At the r²SCAN+rVV10//rev-vdW-DF2 level, MoOF2(a) → MoOF(a) + F(a) on the Mo(111) facet (remark: this method puts whole depositions too far uphill) shows a ΔE_rxn (species adsorbed separately) of 0.22 eV.
At the RPBE//rev-vdW-DF2 level, the reaction N2H4* → NH2NH* + H* on Ru(0001) precovered with 1.9 (Cp) per nm² (1.59 nm² cell) (remark: not checked against measurements) shows a ΔE_rxn (species adsorbed separately) of -0.77 eV.